Calculated properties

| Compound | Space group | System | Functional | Result |
|---|---|---|---|---|
| La2CoSi | R3m | - | v2-sregTM | mean density of states in a window of roughly ±0.4 eV centred on EF 1.186 states/eV per atom |
| TaPt6Ga | P4/mmm | substitutional Hf on the Ta site, substituted fraction x = 1/4 | DFT (PBEsol) | mean density of states in a window of roughly ±0.4 eV centred on EF 0.323 states/eV per atom |
| Au3SnBi3 | R-3 | - | MS-B86bl | mean density of states in a window of roughly ±0.4 eV centred on EF 0.456 states/eV per atom |
| Si11C3 | Cm | - | DFT (r2SCAN) | mean density of states in a window of roughly ±0.4 eV centred on EF 0.116 states/eV per atom |
| MnPdNi4 | F-43m | neutral Pd-site vacancy, supercell size: 24 atoms | optB88-vdW | mean density of states in a window of roughly ±0.4 eV centred on EF 1.396 states/eV per atom; DOS spin polarization near EF -15.98 %; total spin moment ms of the cell 20.4 μ_B; largest single-site spin moment (m_max) 3.662 μ_B |
| Co2Pd3Si10 | Immm | - | WC | mean density of states in a window of roughly ±0.4 eV centred on EF 0.218 states/eV per atom |
| HfTi4W | Cmmm | - | WC | mean density of states in a window of roughly ±0.4 eV centred on EF 1.456 states/eV per atom; mixing energy relative to Ti5W and Hf5W in the Cmmm structure 8.394 meV/atom |
| SnSi3C | Cm | neutral Sn-site vacancy (4-fold site), supercell size: 30 atoms | DFT (LDA) | mean density of states in a window of roughly ±0.4 eV centred on EF 0.212 states/eV per atom |
| TaPtCu4 | F-43m | - | DFT (r2SCAN) | mean density of states in a window of roughly ±0.4 eV centred on EF 0.422 states/eV per atom |
| Mg2TiCuZn2CdSi2 | Amm2 | - | DFT (r2SCAN) | mean density of states in a window of roughly ±0.4 eV centred on EF 0.296 states/eV per atom; mixing energy relative to Mg3CuZn2CdSi2 and Ti3CuZn2CdSi2 in the Amm2 structure -23.68 meV/atom |
| Hf4CoAg | P4/mmm | - | r2SCAN+rVV10 | mean density of states in a window of roughly ±0.4 eV centred on EF 0.619 states/eV per atom; DOS spin polarization near EF -2.86 %; largest single-site spin moment (m_max) 1.378 μ_B |
| Y8Sb3Te4S | R-3m | Ge substituting for Sb, 1 in 6 | DFT (r2SCAN) | mean density of states in a window of roughly ±0.4 eV centred on EF 0.402 states/eV per atom |